Calculated properties

TiTa3C (space group P2_1/m); DFT (r2SCAN); formation energy from the elements: -0.41 eV atom⁻¹
Al(AsF6)F2 (space group C2/m); DFT (r2SCAN); formation energy from the elements: -2.87 eV atom⁻¹
Zr5FeAu2 (space group Pnma); DFT (r2SCAN); formation energy from the elements: -0.33 eV atom⁻¹
TiPt5Ge (space group P4/mmm); DFT (r2SCAN); formation energy from the elements: -0.76 eV atom⁻¹
RuIrO5 (space group P2_1/c); r2SCAN+rVV10; formation energy from the elements: -0.90 eV atom⁻¹
Cr2Cu5Ga3 (space group P2_1/m); DFT (r2SCAN); formation energy from the elements: -0.09 eV atom⁻¹
CaAlO(AsO4) (space group C2/c); r2SCAN+rVV10; formation energy from the elements: -2.63 eV atom⁻¹
B2H2F8 (space group C2/m); r2SCAN+rVV10; formation energy from the elements: -2.51 eV atom⁻¹
NiCoO3 (space group R3); hybrid DFT (HSE06); formation energy from the elements: -1.13 eV atom⁻¹
Ni3AlSn (space group P21/c); DFT (r2SCAN); formation energy from the elements: -0.36 eV atom⁻¹
ScZr3N5 (space group C2/m); r2SCAN+rVV10; formation energy from the elements: -1.94 eV atom⁻¹
SrLa2GeO6 (space group Pna2_1), spin polarization neglected; r2SCAN+U; formation energy from the elements: -3.14 eV atom⁻¹